Calculated properties

Al2 Ga2 N1 Sb3 (Cm) by HSE06 → formation energy per atom -0.16 eV/atom
Al1 Co3 Sc2 (P63/mmc) by PBEsol → formation energy per atom -0.47 eV/atom